Within r2SCAN+rVV10, Cs$_6$NbP$_4$ in No. 186 is found to have a magnetic moment of 0.1 μB/atom.
IrO2 in P42/mnm was studied in r²SCAN, where its E$_f$ equals -0.9 eV atom⁻¹. In the lab, it shows a formation enthalpy of -242 kJ/mol (tetragonal).
Within r²SCAN, LaHf$_5$ in No. 189 is found to have an unscreened free-carrier plasma energy ħω_p of 2.72 eV, a minimum unscreened plasma energy over polarizations of 2.48 eV, a position of the lowest plasmon resonance of 14.86 eV, a Q$_{LSP}$ (−ε′/ε″) at 633 nm of 0.04, a solar absorptance of an opaque sample of 38 % and a T$_{lum}$ (film thickness 10 nm) of 18 %.
Within r²SCAN, TiMnAs in P-62m is found to have an Im ε$_{inter}$ at ħω = 0.5 eV of 51, an Im ε$_{inter}$ at ħω = 0.75 eV of 38, an Im ε$_{inter}$ at ħω = 1 eV of 33, an Im ε$_{inter}$ at ħω = 1.25 eV of 33, an Im ε$_{inter}$ at ħω = 1.5 eV of 26 and an Im ε$_{inter}$ at ħω = 2 eV of 20.
Within r2SCAN+U, Ba$_3$TiMo$_2$O$_9$ in No. 5 is found to have a magnetic moment of 0.0 μB/atom.
Ba$_8$Pt$_3$S in No. 166 was studied in r2SCAN+rVV10, where its bulk modulus equals 16 GPa.
Within r²SCAN, LaMg2Ni3 in P6/mmm is found to have an Im ε$_{inter}$ at ħω = 0.5 eV of 27, an Im ε$_{inter}$ at ħω = 0.75 eV of 18, an Im ε$_{inter}$ at ħω = 1 eV of 14, an Im ε$_{inter}$ at ħω = 1.25 eV of 20, an Im ε$_{inter}$ at ħω = 1.5 eV of 22 and an Im ε$_{inter}$ at ħω = 2 eV of 16.
Zr2Pd2Al in C2/c was studied in r²SCAN, where its density of states at the Fermi energy equals 0.78 per eV per atom.
Ca3Ag4Ga4 in Immm was studied in r²SCAN, where its volume-specific absorption cross-section σ$_{abs}$/V of a small sphere in H₂O (400–700 nm) equals 35 μm²/μm³ and its volume-specific absorption cross-section σ$_{abs}$/V of a small sphere in H₂O (700–1350 nm) equals 4.7 μm²/μm³.
MnAu$_2$ in No. 62 was studied in r²SCAN, where its magnitude of the Mn spin magnetic moment with spin-orbit coupling equals 4.26 Bohr magnetons.
KH$_2$C$_{10}$O$_8$S$_4$ in No. 2 was studied in r²SCAN, where its E$_f$ equals -0.6 eV atom⁻¹.
Within r2SCAN+rVV10, Sr$_4$GeAs$_4$ in No. 218 is found to have an elastic constant C$_{11}$ of 95.3 GPa, an elastic constant C$_{12}$ of 23.8 GPa and an elastic constant C$_{44}$ of 26.1 GPa.
K2Pt(CN)6 in P-31m was studied in r²SCAN, where its bandgap pressure coefficient α$_P$ equals 76.8 meV/GPa, its theoretical volumetric deformation potential of the energy gap equals -1.21 eV, its theoretical derivative of the smallest direct gap with respect to ln V equals -1.21 eV and its bulk modulus (K) equals 15.7 GPa.
CdO in No. 176 was studied in r²SCAN, where its 4d-projected electron count per Cd site in the occupied bands equals 9.9, its occupied Cd 4d band centre relative to the VBM equals -6.54 eV, its 2p-projected electron count per O site in the occupied bands equals 5.3 and its occupied O 2p band centre relative to the VBM equals -1.89 eV.
Li$_2$NdReN$_4$ in No. 31 was studied in r²SCAN, where its valence-band separation E$_{v1}$ − E$_{v2}$ equals 0.13 eV.
Within r²SCAN, BaYBO4 in P21/m is found to have an electron effective mass of 1.10 m0.